At the HSE06 level, monoclinic NiSn6Bi (space group C2/m) shows a density of states within about 0.4 eV of the Fermi level of 0.390 states/eV per atom.
At the rMS-RPBEl level, VW5Mo6 (space group Immm) shows a density of states within about 0.4 eV of the Fermi level of 0.485 states/eV per atom.
At the HSE06 level, the neutral point defect W_Nb (site 1 of 5) in tetragonal Nb14WZn (space group P4/mmm) (32-atom cell) shows a density of states within about 0.4 eV of the Fermi level of 0.852 states/eV per atom.
At the OFR2 level, La substituting for Y in Y3Sc2Sb3 (space group P63/mcm) (5.56% La) shows a density of states within about 0.4 eV of the Fermi level of 0.820 states/eV per atom.
At the PBEsol level, tetragonal TiTaNb2N4 (space group P4mm) shows a density of states within about 0.4 eV of the Fermi level of 0.430 states/eV per atom.
At the r²SCAN level, rhombohedral ScCu9Ga2 (space group R-3m) shows a density of states within about 0.4 eV of the Fermi level of 0.460 states/eV per atom.
At the revTPSS level, cubic WCr4Ga (space group F-43m) shows a density of states within about 0.4 eV of the Fermi level of 0.685 states/eV per atom.
At the r²SCAN level, monoclinic NbCo5 (space group C2/c) shows a density of states within about 0.4 eV of the Fermi level of 0.964 states/eV per atom, a spin polarisation near the Fermi level of -53.69 % and a largest spin moment on one atom of 1.650 μB.
At the LDA level, the point defect Se_S in monoclinic ZrPS (space group C2/m) (1 in 10) shows a density of states within about 0.4 eV of the Fermi level of 0.199 states/eV per atom.
At the HISS level, PdAu6 (space group P4/mmm) shows a density of states within about 0.4 eV of the Fermi level of 0.212 states/eV per atom.
According to r2SCAN+SOC, tetragonal CaPdIn5 (space group P4/mmm) has a density of states within about 0.4 eV of the Fermi level of 0.330 states/eV per atom.
At the r²SCAN level, the point defect Re_Mo in trigonal VMoC (space group P3m1) (11.1% Re) shows a density of states within about 0.4 eV of the Fermi level of 0.487 states/eV per atom.